DFT results

amorphous In-Ga-Zn-O (In:Ga:Zn = 2:1:2), O atom (of those within 4 Å) whose 1s level changes most at an O vacancy (charge +2)
functional: r2SCAN
remark: such values missed their lab check; a learned potential made the glass; some sites include a lasting rearrangement of the glass
31-site mean of the magnitude of C_Q = eQV_zz/h for O-17: 3.63 MHz
smallest magnitude of C_Q = e²qQ/h for ¹⁷O among 31 sites: 1.49 MHz
31-site maximum of the magnitude of C_Q = eQV_zz/h for O-17: 6.18 MHz
1σ scatter of absolute ¹⁷O C_Q values over 31 sites: 1.43 MHz
¹⁷O NMR quadrupolar coupling magnitude abs(C_Q), averaged over the 3 sites with 2 O–In and 1 O–Ga bonds each: 3.76 MHz
mean magnitude of the nuclear quadrupole coupling constant C_Q of ¹⁷O over the 5 sites bonded to 2 In, 1 Ga and 1 Zn: 2.80 MHz